Calculated properties

hexagonal Y$_{4}$As$_{3}$Te (space group #194), neutral vacant As site (site 1 of 2), 48-atom cell, from the pure elements | r²SCAN+SOC | formation energy E$_{f}$ 4.2 eV
Ni9SiSb2 (space group P4/mmm), neutral Ni-on-Sb antisite, 48-atom cell, from the pure elements | r²SCAN+rVV10 | formation energy E$_{f}$ 0.7 eV
monoclinic Si (space group #11), neutral single vacancy (site 1 of 9), 36-atom cell, from the pure elements | HSE06 (remark: doubtful: the cell, or its vacuum, may be too small for this result) | formation energy E$_{f}$ 2.4 eV
triclinic ordered Sn$_{0.3125}$Ge$_{0.125}$Si$_{0.5625}$ (space group #1), neutral vacant Sn site (site 5 of 5), 32-atom cell, from the pure elements | LDA (remark: doubtful: it includes the strain energy of another functional's geometry) | formation energy E$_{f}$ 1.3 eV
MgHfNi2Bi2 (space group Fdd2), neutral Hf vacancy, 24-atom cell, from the pure elements | PET-OMat-S+D3(BJ) (machine-learned potential) | formation energy E$_{f}$ 2.4 eV
hexagonal Sc$_{3}$Ru$_{3}$Ge$_{2}$Si (space group #189), neutral vacant Ru site, 27-atom cell, from the pure elements | HSE06 (remark: doubtful: it includes the strain energy of another functional's geometry) | formation energy E$_{f}$ 3.1 eV
trigonal Hf$_{4}$S$_{3}$Se$_{3}$Te$_{2}$ (space group #156), neutral vacant Hf site (site 3 of 4), 36-atom cell, from the pure elements | LDA (remark: doubtful: it includes the strain energy of another functional's geometry) | formation energy E$_{f}$ 4.5 eV
hexagonal intermetallic Mg$_{2}$CoAl$_{3}$ (space group #194), neutral vacant Mg site, 36-atom cell, from the pure elements | PBEsol | formation energy E$_{f}$ 1.7 eV
Ba4CaAl5Sn (space group P-6m2), neutral Ba vacancy (14-fold site), 33-atom cell, from the pure elements | MACE-MPA-0 (machine-learned potential) | formation energy E$_{f}$ 1.4 eV
monoclinic intermetallic Ag$_{2}$Cu$_{7}$ (space group #12), neutral vacant Cu site (next to 4 Ag and 7 Cu), 27-atom cell, Ag-rich | r2SCAN | formation energy E$_{f}$ 0.9 eV
hexagonal ordered W$_{0.5}$Mo$_{0.5}$O$_{2}$ (space group #187), neutral vacant Mo site, under +2% of biaxial strain in the (0001) plane, 24-atom cell, from the pure elements | rev-vdW-DF2 | formation energy E$_{f}$ 6.0 eV
tetragonal intermetallic UNiGa$_{5}$ (space group #123), neutral Ni-on-Ga antisite (12-fold site), 28-atom cell, from the pure elements | BEEF-vdW (remark: not the ground state; doubtful: it includes the strain energy of another functional's geometry) | formation energy E$_{f}$ 0.4 eV